- Sr2PtZn3 [#8]: r2SCAN, for the best-conducting or the mean polarisation (remark: above a zero of ε1 at 6.91 eV that is too damped to count) first plasmon energy Ep (best-conducting or mean polarisation) 10.65 eV
- Pd2Se [#62]: r2SCAN+rVV10, for the best-conducting or the mean polarisation (remark: above a zero of ε1 at 4.83 eV that is too damped to count) first plasmon energy Ep (best-conducting or mean polarisation) 16.52 eV